DFT results

1. α-TiAu, (001) surface: r2SCAN surface energy σ 1.6 J/m2
2. Mg₃TeSe₂ (Cc), (101) surface: r²SCAN+rVV10 surface energy σ 0.6 J/m2
3. TaAu₂ (P6/mmm), (101̄1) surface: r2SCAN surface energy σ 1.7 J/m2
4. hexagonal Sc3In (P63/mmc), (10-10) surface: r2SCAN surface energy σ 1.3 J/m2
5. NaScS2 (R-3m), (10-14) surface: r2SCAN surface energy σ 0.5 J/m2
6. Zr₂CuGeSi₃ (Cmcm), (150) surface: r2SCAN surface energy σ 1.7 J/m2
7. θ-Ni₂Si, (112̄4) surface, NSP calculation: r2SCAN surface energy σ 2.0 J/m2
8. C15 HfW₂ (Fd3̄m), (210) surface: r2SCAN surface energy σ 3.4 J/m2
9. SnGe₃Te₄ (R3m), (101̄4) surface: r²SCAN+rVV10 surface energy σ 0.3 J/m2
10. WRu₇ (P6̄m2), (0001) surface: r2SCAN surface energy σ 2.8 J/m2
11. Ca₂Si₅N₈ (Cc), (001) surface: r2SCAN (remark: may be polar) surface energy σ 2.2 J/m2
12. Ba₂SnS₄ (P2₁/c), (101̄) surface: r2SCAN surface energy σ 0.3 J/m2
13. C36 NbZn₂ (P6₃/mmc), (112̄2) surface: r2SCAN surface energy σ 2.2 J/m2
14. KSnSb (P6₃mc), (112̄0) surface: r2SCAN surface energy σ 0.5 J/m2
15. YAl3N4 (Cm), (010) surface: r2SCAN surface energy σ 1.2 J/m2
16. KBaP (P6̄2m), (202̄1) surface: r2SCAN surface energy σ 0.4 J/m2
17. C36 HfZn₂, (101̄2) surface: r2SCAN surface energy σ 1.9 J/m2
18. CuIn3Sb2Te2 (P-4m2), (114) surface: r2SCAN surface energy σ 0.4 J/m2
19. TiWN2 (P4/mmm), (100) surface: r2SCAN (remark: perhaps lowered by a distortion) surface energy σ 1.4 J/m2
20. Ho₂Th (Immm), (130) surface: r2SCAN surface energy σ 1.1 J/m2
21. ZrPt₈ (I4/mmm), (411) surface: r2SCAN surface energy σ 2.0 J/m2
22. Cs₂SiP₂ (Ibam), (100) surface: r2SCAN surface energy σ 0.2 J/m2
23. BaCaBiF₇ (P2₁/c), (111̄) surface: r²SCAN+rVV10 (remark: perhaps lowered by a distortion) surface energy σ 0.5 J/m2
24. RhAl₂ (Fd3̄m), (111) surface: r2SCAN surface energy σ 1.7 J/m2